Calculations on an O atom (bonded to 2 In and 2 Zn; 2.86 Å from the defect) at an O vacancy holding one H (charge +1; as H on metal; the missing O was bonded to 1 In, 1 Ga and 2 Zn; nearest metals Zn at 2.1 Å, Ga at 2.1 Å, In at 2.1 Å, Zn at 2.3 Å and Zn at 3.3 Å) in amorphous InGaZnO4 with DFT (r2SCAN) (remark: such values missed their lab check; a learned potential made the glass; the sign means little, as η is near 1) yield a NQCC C_Q for ¹⁷O of -1.88 MHz and an asymmetry parameter of the nuclear quadrupole interaction of 0.94.